Pb2Cd2SnSe5 in R3m, R3m order with 25% unlike pairs by DFT-PBEsol (remark: doubtful) => ΔE relative to the R-3m ordered structure (0% unlike pairs) -3.880 meV atom⁻¹